Computed values

NbO2F (Ima2) was studied in r²SCAN shifted to the HSE06 gap, where its n(0) equals 1.99, its electronic part of the relative permittivity (ε_el) equals 3.96, its 589 nm refractive index equals 2.06, its static electronic birefringence equals 0.315, its birefringence at 589 nm equals 0.355 and its Abbe no. equals 19. Li2V(CO3)(PO4) (P21) was studied in r²SCAN+U shifted to the HSE06 gap, where its n(0) equals 1.66, its electronic part of the relative permittivity (ε_el) equals 2.76, its 589 nm refractive index equals 1.68, its static electronic birefringence equals 0.109, its birefringence at 589 nm equals 0.120 and its Abbe no. equals 41. Within r²SCAN+rVV10 shifted to the HSE06 gap, K6Br5F (C2/m) is found to have a n(0) of 1.60, an electronic part of the relative permittivity (ε_el) of 2.55, a 589 nm refractive index of 1.62, a static electronic birefringence of 0.001, a birefringence at 589 nm of 0.001 and an Abbe no. of 40. Within r²SCAN+rVV10 shifted to the HSE06 gap, Sb(SO4)F3 (P212121) is found to have a n(0) of 1.59, an electronic part of the relative permittivity (ε_el) of 2.52, a 589 nm refractive index of 1.60, a static electronic birefringence of 0.010, a birefringence at 589 nm of 0.010 and an Abbe no. of 62. Within r²SCAN+rVV10 shifted to the HSE06 gap, TlCmS2 (R-3m) is found to have a n(0) of 2.65, an electronic part of the relative permittivity (ε_el) of 7.04, a 589 nm refractive index of 2.87, a static electronic birefringence of 0.008, a birefringence at 589 nm of 0.029 and a direct absorption onset at α = 1 μm⁻¹ of 3.03 eV. Within r²SCAN+rVV10 shifted to the HSE06 gap, CsLi2I3 (P-4m2) is found to have a n(0) of 1.82, an electronic part of the relative permittivity (ε_el) of 3.31, a 589 nm refractive index of 1.86, a static electronic birefringence of 0.000, a birefringence at 589 nm of 0.000 and an Abbe no. of 28. CsRb2CoCl5 (I4/mcm) was studied in r²SCAN+U+rVV10 shifted to the HSE06 gap, where its n(0) equals 1.64, its electronic part of the relative permittivity (ε_el) equals 2.68, its 589 nm refractive index equals 1.66, its static electronic birefringence equals 0.010, its birefringence at 589 nm equals 0.011 and its Abbe no. equals 46. Pu2O3 (Ia-3) was studied in r²SCAN shifted to the HSE06 gap, where its n(0) equals 2.77, its electronic part of the relative permittivity (ε_el) equals 7.65, its 589 nm refractive index equals 2.82, its direct absorption onset at α = 1 μm⁻¹ equals 1.39 eV, its calculated onset energy in excess of the band gap E_g equals 0.08 eV and its direct absorption onset at α = 10 μm⁻¹ equals 1.53 eV. When Pu2O3 (phase not stated) is measured, the refractive index is 2.44 (at 671 nm). MnTiTaO6 (P42nm) was studied in r²SCAN+U shifted to the HSE06 gap, where its n(0) equals 2.30, its electronic part of the relative permittivity (ε_el) equals 5.29, its 589 nm refractive index equals 2.40, its static electronic birefringence equals 0.221, its birefringence at 589 nm equals 0.237 and its direct absorption onset at α = 1 μm⁻¹ equals 2.74 eV. Within r²SCAN shifted to the HSE06 gap, CdTaO3F (P21/m) is found to have a n(0) of 1.89, an electronic part of the relative permittivity (ε_el) of 3.56, a 589 nm refractive index of 1.92, a static electronic birefringence of 0.122, a birefringence at 589 nm of 0.129 and an Abbe no. of 40. Within r²SCAN shifted to the HSE06 gap, Hf3Ni4As4 (I-42m) is found to have a n(0) of 4.06, an electronic part of the relative permittivity (ε_el) of 16.5, a 589 nm refractive index of 4.31, a static electronic birefringence of 0.051, a birefringence at 589 nm of 0.135 and a direct absorption onset at α = 1 μm⁻¹ of 1.21 eV. Within r²SCAN shifted to the HSE06 gap, Rb3Ba2NpO6 (C2/m) is found to have a n(0) of 1.82, an electronic part of the relative permittivity (ε_el) of 3.30, a 589 nm refractive index of 1.85, a static electronic birefringence of 0.054, a birefringence at 589 nm of 0.061 and an Abbe no. of 30.